Computed values

Formula  System  Theory  Remark  Polarization estimated from nominal ionic charges [μC cm⁻²]
perovskite-type PbTiO₃  (111) film at +2% biaxial strain, space group Cm, pseudocubic axes a ≤ b ≤ c  r²SCAN+rVV10  not checked against measurements; the cell is polar, so this may be a frozen ferroelectric's response  53.3